With DFT-LDA, we obtain for Hf₂ZrTiS₈ [P-42m, no. 111] (at 2.5 GPa) a m_e* of 0.19 m_e.
Calculations on ordered Hf₀.₇₅Zr₀.₂₅N [Imm2, no. 44] (+2% uniaxial strain along [010]) with DFT-LDA yield a near-Fermi-level density of states (DOS, window half-width ≈ 0.2 eV) of 0.273 states/eV per atom.
Calculations on Ga₄N₃P [P-6m2, no. 187] with PET-OMat-S+D3(BJ) (machine-learned potential) yield an average volume per atom of 17.8 Å^3/atom.
Calculations on fresnoite (Ba₂TiSi₂O₈) (+1.5% biaxial strain in the (001) plane) with DFT (PBE) yield an energy difference ΔE with respect to the unstrained lattice of 4.384 meV/atom and a direction-averaged in-plane stress σ_ip (positive for tension) of 3.237 GPa.
Calculations on MnFe2PdNi2 [Cm] (-1.2% biaxial strain in the (001) plane) with DFT (PBEsol) yield a near-Fermi-level density of states (DOS, window half-width ≈ 0.2 eV) of 0.830 states/eV per atom, a DOS spin polarization near E_F of -13.47 %, a maximum site-projected spin moment of 3.245 Bohr magnetons, an energy difference ΔE with respect to the unstrained lattice of 3.172 meV/atom and a direction-averaged in-plane stress σ_ip (positive for tension) of -3.458 GPa.
With vdW-DF-cx, we obtain for hcp Zn (at 4 GPa) a calculated E_g of 0.00 eV. In experiments on Zn (P63/mmc) at ambient pressure, the band gap is 0 eV (a metal, no gap).
With DFT (PBEsol), we obtain for Mn₃CuZn₄ [Im-3m, no. 229] a calculated E_g of 0.00 eV.
Calculations on Cd₂Al₃GaS₈ [C2, no. 5] (+4.5% biaxial strain in the (010) plane, other dimensions held) with DFT (PBEsol) yield a calculated smallest valence-to-conduction band gap at the same k-point of 2.149 eV.
Calculations on Ru₂Cu₅Al₅ [R3, no. 146] (+1% biaxial strain in the (0001) plane) with AM05 yield a near-Fermi-level density of states (DOS, window half-width ≈ 0.4 eV) of 0.445 states/eV per atom.
Calculations on InGaSbI [P3m1, no. 156] with DFT (PBE) yield a near-Fermi-level density of states (DOS, window half-width ≈ 0.2 eV) of 0.367 states/eV per atom.
With DFT (PBEsol), we obtain for Sr₂TiSnO₆ [I4/m, no. 87] (remark: doubtful: it includes the strain energy of another functional's geometry) a formation enthalpy of -2.81 eV/atom.
With DFT (PBEsol), we obtain for Pb₃F₅I [Cmc2₁, no. 36] (at 4.5 GPa) an a-axis lattice constant of 4.168 Å, a b-axis length of 7.237 Å, a c of 21.60 Å, a D_calc of 8.600 g/cm3, an average nearest-neighbor distance of 2.501 Å and a distance from lead to the closest atom in its first coordination shell of 2.279 Å.
Calculations on GaAlBN₃ [P3m1, no. 156] (at 12 GPa) with DFT-LDA yield a calculated smallest valence-to-conduction band gap at the same k-point of 3.715 eV.
Calculations on Mg₄GeSiO₈ [F-43m, no. 216] with SCAN yield a calculated E_g of 4.71 eV.
Calculations on ordered Si₀.₅Ge₀.₅ [Pmma, no. 51] (-0.8% uniaxial strain along [001]) with Tersoff (force field) yield an energy difference ΔE with respect to the unstrained lattice of 0.444 meV/atom and a σ_uniaxial (tensile > 0) of -0.834 GPa.
With AM05, we obtain for Ni₂Ge [P6₃/mmc, no. 194] (on the lattice of Pt2Ge) (remark: doubtful: the k-mesh, or the interpolation on it, may be too coarse) a near-Fermi-level density of states (DOS, window half-width ≈ 0.2 eV) of 0.869 states/eV per atom.